{"compound": "WMoS2Te2", "space_group": "Pm", "method": "r2SCAN+rVV10", "mean interlayer spacing ⟨d⟩ [Å]": 6.848}
{"compound": "rhombohedral Pt3Cu4", "space_group": "R3, #146", "system": "V_Cu^0 defect (site 1 of 2), 28 atoms per supercell", "method": "r2SCAN", "mean outward NN displacement Δr around the defect [Å]": -0.014, "maximum host-atom displacement [Å]": 0.027}